formula	symmetry	case	functional	remark	Hf–C distance for the 2 nearest C atoms among the neighbors of Hf and of its initial site [Å]	Hf–C bond-stretching force constant k (2 closest C among the neighbours of Hf and of its original site) [eV/Å²]	distance r(Hf–Si) to the nearest Si (counting atoms neighbouring Hf or its initial position) [Å]	radial force constant for the shortest Hf–Si contact (counting Si atoms neighbouring Hf or its unrelaxed site) [eV/Å²]	distance r(Hf–Si) for the 2nd to 3rd nearest of the Si atoms adjacent to Hf or to its site before relaxation [Å]	Hf–Si bond-stretching force constant k (2nd–3rd closest Si among the neighbours of Hf and of its original site) [eV/Å²]
4H-SiC	P6_3mc, hexagonal	Hf dopant on a C site, 4H polytype, hexagonal C site, charge state +2, Hf relaxed off-center, resembling a vacancy-interstitial pair	DFT-PBEsol	from a small supercell, whose images affect the defect strongly	2.18	10.5	2.31	18.2	2.40	14.1